First-principles data

## clean 2×1-reconstructed Si(001) surface, band of the antisymmetric Si-Cl stretch of Cl bonded to Si (one mode per cell) at the reacting site after the step SiCl2(g) → SiCl2* (at neighbouring atoms of two dimers in one row (bare Ge and bare Ge)), 2.4 nm² cell
PBEsol results
remark: the product may have lower forms
harmonic wavenumber: 539 cm-1

## hydroxylated Al₂O₃(0001) of the α phase, with 15.3 bridging OH groups per nm², reaction O-H* + SiMe(OMe)3 → O-SiMe(OMe)2* + MeOH (first ligand exchange), 1.37 nm² cell
r2SCAN+rVV10 results
change in the cell's outward dipole (after the step, with any gaseous product gone, from the surface before the step): 0.13 e Å

## amorphous GaZnO_x (Ga/Zn = 5/1), Zn atom (bonded to 4 O; 3.08 Å from the defect) at interstitial H (charge -1; as a hydroxyl; nearest metals Ga at 2.3 Å, Ga at 2.4 Å, Ga at 2.6 Å, Ga at 2.7 Å and Zn at 3.1 Å)
LAK on r2SCAN geometries results
remark: such values missed their lab check; a learned potential made the glass; metals trap two of the electrons
quadrupole coupling C_Q of ⁶⁷Zn: -19.9 MHz

## a single Mo adatom on two layers of pseudomorphic Mo on Ru(0001)
PBEsol results
remark: not checked against measurements; the adatom is partly embedded, or the surface buckles under it; probably depends on the cell's size; the added element's arrangement is assumed
hopping diffusion barrier in the easiest direction: 0.352 eV

## clean β-Si₃N₄(0001) surface, surface Si atom (bonded to 3 N, and to C of the adsorbate; 0.3 Å below the adsorbate-free surface's top heavy atom) beside intact adsorbed SiMe4, coverage 0.67 per nm²
HSE06 ΔSCF on r2SCAN+rVV10 geometries results
remark: its lab check passed, but had no case like this; the surface is metastable, as it has a lower form; at best metastable, as a reacted form is lower
core-level Si 2p3/2 binding energy (from the vacuum level of the adsorbate-free surface, calibrated to one measured line): 106.89 eV
core-level Si 2p3/2 binding-energy shift (relative to the substrate's own line): 0.07 eV

## amorphous phase of InGaZnO₄ (3 K/ps quench), O atom (neighbours Ga at 1.83 Å (which has 4 O), Ga at 1.84 Å (4 O), In at 2.33 Å (4 O); 3.62 Å from the defect) at an O vacancy (charge 0; the missing O was bonded to 1 In, 1 Ga and 1 Zn; nearest metals Zn at 1.5 Å, In at 1.6 Å, Ga at 2.6 Å, Ga at 3.3 Å and In at 3.7 Å)
LAK with a full core hole on r2SCAN geometries results
remark: such values missed their lab check; a learned potential made the glass
shift of the onset of the O K-edge absorption (relative to the same atom without the defect): -0.31 eV
shift of the centroid of the O K-edge absorption (relative to the same atom without the defect): -0.01 eV

## α-quartz SiO₂, nearest-neighbor C_O–Ga_Si pair, in its lowest form at each charge
DD-r2SCAN results
remark: the pair may not be bound; depends on the cell's size; not checked against measurements
relaxation volume (charge -2, Fermi level at the valence band top): 0.6 Å³
relaxation volume (charge -2, Fermi level at the conduction band bottom): -40.7 Å³

## system of one He atom and a single unsupported 1H-MoSe₂ sheet without defects
transition-state theory on RPBE-D3(0) on r2SCAN+rVV10 geometries results
remark: not checked against measurements; rough, by a factor of ten or more; no tunnelling
log10 of the rate of crossing the barrier through the sheet in s⁻¹ (per opening, from the gas at 1 bar, 25 °C): -73.6
log10 of the rate of crossing the barrier through the sheet in s⁻¹ (per opening, from the gas at 1 bar, 400 °C): -28.8

## hydroxylated (1̄11) surface of monoclinic HfO₂ with 2.3 terminal and 2.3 bridging OH groups per nm², Cl atom (bonded to Si, and to Hf of the surface) of intact adsorbed SiCl2, coverage 0.76 per nm²
r2SCAN+rVV10 results
remark: at best metastable, as a reacted form is lower
bond length Cl-Si: 2.40 Å
bond length Cl-Hf (to the surface): 2.68 Å
height above the adsorbate-free surface's top heavy atom: 1.0 Å

## β-Ga₂O₃, nearest-neighbor Mg_Ga–Si_Ga pair, charge +1, spin 1/2, on the Ga site with 4 O at a mean 1.84 Å and the Ga site with 6 O at a mean 2.00 Å, about C1 symmetry, nucleus: Si with 4 O at 1.64 to 1.66 Å, part of the defect, 4.48 Å from the atom with the most spin
r2SCAN on HSE06 geometries results
net spin on the atom (in its Voronoi cell): 0.000 electrons

## reaction IrCl(CO)3* → Ir(CO)3* + Cl* on Si-terminated IrSi(011) (axes b < a < c) precovered with 3.8 N(CH3)2 per nm², 1.57 nm² cell
optB88-vdW//rev-vdW-DF2 results
remark: the same calculation in rev-vdW-DF2 missed its lab check on clean surfaces' barriers; any barrier to entering the layer is left out
energy of the transition state relative to the gas-phase reactant: -2.18 eV

## clean Ta(110) surface, O atom (in ORu; bonded to Ru, and to 2 Ta of the surface) of reacted RuO4 (split into ORu (on Ta) and 3 × O (on Ta)), coverage 0.81 per nm²
RPBE ΔSCF on r2SCAN+rVV10 geometries results
remark: its lab check passed, but had no case like this; other products may be lower
core-level O 1s binding energy (from the Fermi level, calibrated to one measured line): 530.57 eV

## (100)-oriented β-ZrF₄ surface, ligand transfer F* + HBr → Br* + HF, which hands Br to a top Zr atom (originally bonded to 6 F), 1.54 nm² cell
rev-vdW-DF2//r2SCAN+rVV10 results
remark: r2SCAN+rVV10 missed its lab check on barriers; a barrierless path may exist
activation barrier (from the adsorbed state): 0.53 eV
transition-state energy (relative to the separated reactants): 0.07 eV
reverse barrier (from the adsorbed products): 0.16 eV

## cubic Pd [No. 225], Pᵢ, under 1 bar of P2, if no compound forms
r2SCAN+rVV10 on rescaled r2SCAN geometries results
remark: not checked against measurements; run without spin, though r2SCAN would give the crystal moments; beyond the dilute limit, so only a formal value
log10 of the solubility in P atoms per host atom (100 °C): 25.9
log10 of the solubility in P atoms per host atom (400 °C): 12.1
log10 of the solubility in P atoms per host atom (800 °C): 5.8

## HfSiO4 [I41/amd], Cd on Si's site
r2SCAN results
remark: this charge state isn't settled
distance from the Cd atom to its nearest neighbour, O (charge +3): 2.04 Å
displacement of the Cd atom from the lattice site (charge +3): 1.74 Å

## cubic AlAs [No. 216], In_Al substitutional defect at a 30° Shockley partial with Al core, Burgers vector 1/6⟨112⟩, line along ⟨110⟩, glide plane (111), core structure: glide set, with its core atoms paired along the line, one defect per 16.1 Å of line
r2SCAN results
distance from In to its nearest atom (at the core, charge 0): 2.60 Å
Löwdin charge of In (at the core, charge 0): 0.11 e
distance of its best site from the core's centre (charge 0): 0.6 Å
excess Voronoi volume of its best site in the clean core (charge 0): 0.9 %